r2SCAN+rVV10 with HSE06 band edges gives Ag3PSe4(110) (Pmn2_1)/HfO2(10-1) (P2_1/c) a valence band offset of the film with respect to the substrate of 2.25 eV and a conduction band offset of the film with respect to the substrate of -2.09 eV.
r2SCAN+rVV10 with HSE06 band edges gives RaF2(110) (Fm-3m)/Ba2BiSbO6(10-14) (R-3) a valence band offset of the film with respect to the substrate of -3.84 eV and a conduction band offset of the film with respect to the substrate of 1.26 eV.
r2SCAN with hybrid band edges predicts that a-Ge0.6Mg0.4O1.6 on a GaN substrate (remark: a learned potential made the glass) has a valence band offset (hole barrier) of 1.82 eV.
r2SCAN+rVV10 with HSE06 band edges gives 1L TiS3 on a Ti(10-10) electrode (remark: the sheet didn't stay whole; this method failed a lab check: a barrier's change between two contacts, against spectra) an Ec − EF at the interface of -0.065 eV and an EF − Ev at the interface of 1.18 eV.
r2SCAN with hybrid band edges predicts that a-B0.6Sc0.4O1.5 on a GaN substrate (remark: a learned potential made the glass) has a valence band offset (hole barrier) of 1.434 eV.
r2SCAN with HSE06 band edges predicts that the ZnTe(110)–Rh interface (remark: this method failed a lab check: a barrier's change between two contacts on one III–V crystal; this method failed a lab check: a barrier's change between two nitrides or other such compounds on Si or Ge) has an Ec − EF at the interface of 1.21 eV and an EF − Ev at the interface of 0.75 eV.
r2SCAN with HSE06 band edges gives the 4H-SiC(0001)–PdH interface (remark: this method failed its lab check) an Ec − EF at the interface of 1.86 eV and an EF − Ev at the interface of 1.27 eV.
r²SCAN gives a-ZrO2 covered by FeRu (remark: a learned potential made the glass) a vacuum work function of the electrode cleaved from the insulator of 4.536 eV and an unrelaxed Wad of 2.243 J/m2.
r2SCAN+rVV10 with HSE06 band edges predicts that TaO2(100) (P4_2/mnm)/ZrS2(0001) (P-3m1) (remark: this method failed a lab check: a barrier's change between two metals on one substrate) has an Ec − EF at the interface of 0.24 eV and an EF − Ev at the interface of 1.43 eV.
dielectric-dependent PBE0 gives a-Hf0.6Nb0.4O2.2 on a 4H-SiC substrate (remark: a learned potential made the glass) a calculated band-gap energy of the gate insulator of 5.515 eV.
r2SCAN+rVV10 gives YIr2(100) (Fd-3m) grown on Pd7Se4(100) (P2_12_12) a work per unit area to separate the interface into two free surfaces of 3.49 J/m2, a shortest interatomic distance across the interface of 2.62 Å and a work function difference (film minus the substrate) of -2.00 eV.
r²SCAN gives As in place of Si at the interface of SiO2 on Si(110), graded model (0.8×10¹⁴ per cm²) (remark: another sort of site lies lower; a nearly equal site gives another shift; includes band bending; an idealized interface; this method failed its lab check) an electron potential energy step due to the dopant, SiO2 side minus Si side of -0.42 eV.